crystal & functional & remark & energy of the substitutional Ru above the most stable state of Ru there [eV] & energy of the pair of substitutional Ru and a vacancy on Ir sites above the most stable state of Ru there [eV] & energy of the Ru interstitial or interstitialcy above the most stable state of Ru there [eV] \\
\hline
Ru migration along the Σ5 (210)[001] symmetric tilt grain boundary in fcc Ir & PBEsol & the same calculation in r2SCAN missed its lab check & 0.00 & 1.62 & 1.95 \\